DFT results

Formula & Method & Enthalpy of formation [eV/atom] \\
\hline
wadeite-type K$_{2}$HfSi$_{3}$O$_{9}$ & r²SCAN & -3.08 \\